Computed values

With PBE+D3(BJ), we obtain for CdHgZr₂P₃Cl₃ in #8 (remark: doubtful: the cell and its end members may not have kept one structure) an enthalpy of mixing ΔH_mix from the C2/m end members Cd₂Zr₂P₃Cl₃ and Hg₂Zr₂P₃Cl₃ of 1.095 meV per atom.